crystal, symmetry, system, theory, result
Ge2TaZr, Pmm2, -2.4% uniaxial strain along [010], GGA-PBEsol, "density of states within about 0.2 eV of the Fermi level 0.577 states/eV per atom; energy relative to the unstrained cell 6.678 meV/atom; uniaxial stress, positive in tension -4.731 GPa"
CGe2Si3, P3m1, +2% biaxial strain in the (0001) plane, GFN1-xTB (tight binding), "density of states within about 0.2 eV of the Fermi level 0.047 states/eV per atom; energy relative to the unstrained cell 7.050 meV/atom; mean in-plane stress, positive in tension 3.245 GPa"